{"formula": "methylated amorphous SiO2 (a model of SiOCH), with 2.8 Si-CH3 and 1.4 OH per nm²", "case": "reaction O-H* + Ru(EtCp)2 → O-Ru(EtCp)* + EtCpH (Ru(EtCp)2 = bis(ethylcyclopentadienyl)ruthenium) at a full inhibitor layer of butyltrihydroxysilane (bound by Si(nBu)(OH)3 → SiC4H11O3* + H*; 2.8 per nm²), 1.45 nm² cell, gas at 10 Pa", "xc": "transition-state theory on rev-vdW-DF2//r2SCAN+rVV10", "remark": "not checked against measurements; a higher saddle may lie on the way; a lower path may exist; one patch of a glass that a learned potential made; the slab may have a lower form; with estimated vibrations", "log10(net TOF / s⁻¹) at 150 °C, without competing reactions": -43.1, "log10(net TOF / s⁻¹) at 250 °C, without competing reactions": -35.1, "log10(net TOF / s⁻¹) at 350 °C, without competing reactions": -29.6}